With rSCAN, we obtain for Al2AsSb [Pm] a calculated widest gap in the density of states around EF of 1.003 eV and a calculated energy separation between the highest filled and lowest empty states of 1.003 eV.